Computed values

crystal & symmetry & theory & remark & formation enthalpy [eV atom⁻¹] \\
\hline
Au$_{5}$Cu$_{6}$Zn & #71 & AM05 & doubtful: it includes the strain energy of another functional's geometry & -0.05 \\